| formula | case | functional | remark | difference in gas-referenced transition-state energy between the covered and clean surfaces (covered − clean) [eV] |
|---|---|---|---|---|
| reaction Ru(EtCp)(dmpd)* → Ru(dmpd)* + (EtCp)* on Ru(0001) precovered with 5.0 H per nm² | 1.59 nm² cell, dmpd: 2,4-dimethylpentadienyl | r2SCAN+rVV10//rev-vdW-DF2 | the same calculation in rev-vdW-DF2 missed its lab check on clean surfaces' barriers; the search may have missed a lower arrangement of the layer; DFT didn't follow the whole path; the saddle is mainly another motion than the bond's breaking; the clean surface's value is doubtful | 0.21 |
| dissociation of adsorbed C₂H₂ into 2 adsorbed CH on Rh(111) at a Si precoverage of 15.9 nm⁻² | 1.01 nm² of surface per periodic cell | RPBE//rev-vdW-DF2 | the clean surface's value is doubtful | 0.95 |
| reaction Mo(C6H6)2* + O* → Mo(C6H6)* + cyclo[CH(O)CHCHCHCHCH]* on Mo(110) precovered with 9.1 O per nm² | 1.75 nm² of surface per periodic cell | optB88-vdW//rev-vdW-DF2 | the same calculation in rev-vdW-DF2 missed its lab check on clean surfaces' barriers; the barrier may be far too high, as the path may not begin at the reactant's lowest pose; a lower path, on which other bonds change too, may exist; the clean surface's value is doubtful; DFT didn't follow the whole path; the clean surface's cell may differ in width; it binds differently on the clean surface | 1.01 |
| the reaction O2* → 2 O* on Ir(111) precovered with 1.9 (EtCp) per nm² | 1.61 nm² cell | RPBE//rev-vdW-DF2 | the clean surface's cell may differ in width; the top lies below the separated reactants or products | -0.35 |